Simulation summary

* Ba2MoTcO6 in I4/mmm: DFT-r2SCAN formation energy per atom -2.53 eV per atom
* ZnHfO3 in P2_1: DFT-r2SCAN formation energy per atom -2.87 eV per atom
* Ba8Mo8O23 in I4/mmm: DFT-r2SCAN formation energy per atom -2.56 eV per atom
* SbB2O3F3 in P1: r2SCAN+rVV10 formation energy per atom -2.54 eV per atom
* YMgAuO3 in P3: DFT-r2SCAN formation energy per atom -2.54 eV per atom
* FePtCr2RhTe4 in P3m1: DFT-r2SCAN formation energy per atom -0.20 eV per atom
* HgAuBr3 in Cm: r2SCAN+rVV10 formation energy per atom -0.29 eV per atom
* NiGeRuO5 in P-1: r2SCAN+U formation energy per atom -1.50 eV per atom
* Fe3TeI4 in Pc: r2SCAN+U+rVV10 formation energy per atom -0.24 eV per atom
* BaVO(H2PO4)(PO4)·H2O in P21/c: r2SCAN+U formation energy per atom -2.24 eV per atom
* CaReO3 in Pnma: DFT-r2SCAN formation energy per atom -2.31 eV per atom
* Ag3GaSnO5 in P2/c: r2SCAN+rVV10 formation energy per atom -1.19 eV per atom
* Pt2Ga2Te5 in P-3m1: r2SCAN+rVV10 formation energy per atom -0.30 eV per atom
* NiSb3O6 in P1: r2SCAN+U+rVV10 formation energy per atom -1.45 eV per atom
* Sn3O4 in C2/m: r2SCAN+rVV10 formation energy per atom -1.59 eV per atom
* VPS3 in R-3: r2SCAN+rVV10 formation energy per atom -0.79 eV per atom
* LaCu3Ta2Tc2O12 in Pn-3: r2SCAN+U formation energy per atom -2.22 eV per atom
* Sr3WTe5 in P-1: r2SCAN+rVV10 formation energy per atom -1.34 eV per atom
* Cu2Hg2SiSe5 in P-4, spin polarization neglected: r2SCAN+rVV10 formation energy per atom -0.31 eV per atom
* Sr2Mo2O5 in Cmcm: DFT-r2SCAN formation energy per atom -2.49 eV per atom
* Cr4Ti5Si3O20 in P1: r2SCAN+U formation energy per atom -2.90 eV per atom
* Zn3InSi in Pm: DFT-r2SCAN formation energy per atom 0.05 eV per atom
* Ti2P in Pnnm: DFT-r2SCAN formation energy per atom -1.13 eV per atom
* Sr2MoOS3 in Pca2_1: DFT-r2SCAN formation energy per atom -1.99 eV per atom
* Co4Ge in R-3m: DFT-r2SCAN formation energy per atom 0.00 eV per atom
* Y2Fe3RhGe4 in P-4m2: DFT-PBEsol formation energy per atom -0.62 eV per atom
* FrDy2AlO5 in P2_1/c: r2SCAN+rVV10 formation energy per atom -3.36 eV per atom
* SrGe2 in R-3m: DFT-r2SCAN formation energy per atom -0.54 eV per atom
* Ta3Ir3Bi2 in R3m: r2SCAN+rVV10 formation energy per atom -0.01 eV per atom
* Th11Os14Ta4B2O20 in I4/mmm: DFT-r2SCAN formation energy per atom -2.54 eV per atom
* SrAcFeReO6 in P4/mmm: r2SCAN+U formation energy per atom -2.59 eV per atom
* Sc3HfFe2Co2Sn4 in Pm: DFT-r2SCAN formation energy per atom -0.35 eV per atom